Calculated properties

Task: estimate the optB88-vdW//r2SCAN+rVV10 result for tricarbonyl(2,3-dimethylbutadiene)ruthenium adsorbed on clean Ru(0001) surface (1.01 nm² of surface per supercell) (remark: not checked against measurements).
Answer: energy change on adsorption of the intact molecule (negative if bound) -3.22 eV

Q: What does HSE06-D3(BJ)//r2SCAN+rVV10 give for butanethiol adsorbed on α-cristobalite SiO2(101) with 4.9 NH2 per nm² (1.63 nm² cell) (remark: not checked against measurements; the slab has a lower form; the surface is metastable, as it has a lower form)?
A: The energy change on adsorption of the intact molecule (negative if bound) is -0.72 eV.

Q: What does HSE06-D3(BJ)//r2SCAN+rVV10 give for bis(ethylcyclopentadienyl)ruthenium adsorbed on a full inhibitor layer of acetic acid (bound by AcOH + OH* → C2H3O2* + H2O; 6.7 per nm²), less one molecule per cell, on amorphous HfO2 surface bearing 6.7 OH groups per nm² (1.19 nm² of surface per supercell) (remark: not checked against measurements; one patch of a glass that a learned potential made)?
A: The energy change on adsorption of the intact molecule (negative if bound) is -0.71 eV.

Q: What does ωB97M-V//r2SCAN+rVV10 give for bis(tert-butylimido)bis(dimethylamido)molybdenum adsorbed on a full inhibitor layer of acetic acid (bound by AcOH + NH2* → C2H3O2* + NH3; 4.3 per nm²) on amorphous Si3N4 with surface densities of 4.3 NH2 and 4.3 NH per nm² (1.16 nm² of surface per supercell) (remark: not checked against measurements; crowded by its periodic images; one patch of a glass that a learned potential made; the slab has a lower form)?
A: The energy change on adsorption of the intact molecule (negative if bound) is -1.07 eV.

Task: estimate the RPBE//r2SCAN+rVV10 result for triethylaluminium adsorbed on bare W(110) (1.13 nm² cell) (remark: not checked against measurements; a lower, reacted state exists).
Answer: energy change on adsorption of the intact molecule (negative if bound) -0.39 eV

Task: estimate the optB88-vdW//r2SCAN+rVV10 result for MoCl5 adsorbed on a full inhibitor layer of benzotriazole (bound by benzotriazole → C6H5N3*; 2.0 per nm²) on clean Mo(110) surface (1.54 nm² of surface per supercell) (remark: not checked against measurements; the inhibitors move aside, over an unknown barrier).
Answer: energy change on adsorption of the intact molecule (negative if bound) -3.28 eV

Task: estimate the r2SCAN+rVV10 result for MoO2Cl2 adsorbed on a full inhibitor layer of benzenethiol (bound by PhSH + OH* → C6H5S* + H2O; 2.7 per nm²) on amorphous Al2O3 surface bearing 7.2 OH groups per nm² (1.11 nm² of surface per supercell) (remark: not checked against measurements; one patch of a glass that a learned potential made; the slab has a lower form).
Answer: energy change on adsorption of the intact molecule (negative if bound) -1.20 eV

Task: estimate the rev-vdW-DF2//r2SCAN+rVV10 result for MoO2Br2 adsorbed on a full inhibitor layer of bis(dimethylamino)dimethylsilane (bound by SiMe2(NMe2)2 → SiC4H12N* + C2H6N*; 1.1 per nm²) on bare TiN(100) (1.78 nm² cell) (remark: not checked against measurements).
Answer: energy change on adsorption of the intact molecule (negative if bound) -3.38 eV

Q: What does rev-vdW-DF2//r2SCAN+rVV10 give for tricarbonyl(trimethylenemethane)ruthenium adsorbed on a full inhibitor layer of benzotriazole (bound by benzotriazole → C6H4N3* + ½ H2; 4.7 per nm²) on clean Cu(111) surface (1.48 nm² of surface per supercell) (remark: not checked against measurements)?
A: The energy change on adsorption of the intact molecule (negative if bound) is -0.36 eV.